DFT results

ZnS (P63mc), (0001) surface, wurtzite structure, 18.8 Å slab, relaxed in the 1×1 cell, cut between atomic planes 2.34 Å apart, with Zn outermost on one side and S on the other, on the side cut with Zn outermost, for the S atom 0.58 Å below the outermost atom
functional: DFT (r2SCAN)
remark: may depend on the slab's thickness
z − z_bulk (z along the outward surface normal): 0.12 Å
in-plane displacement from the bulk position: 0.00 Å
Bader charge: -0.94 e
shortest S-Zn interatomic distance: 2.273 Å